Computed values

Compound  System  Functional  Remark  Vertical level above valence band of amorphous InGa3Zn2O8 (charge 0 to +1) [eV]  Relaxation energy after the vertical transition (charge 0 to +1) [eV]  Mass-weighted displacement ΔQ between the charge states (+1/0) [amu^½ Å]
W_Ga defect near the interface between amorphous HfO2 and the amorphous InGa3Zn2O8 beneath it  4-coordinated site (all O) in amorphous InGa3Zn2O8, 0.9 Å away from interface 2  HSE06  one site in one model; one charge is only metastable; the glass itself may hold the carrier  2.12  1.14  3.6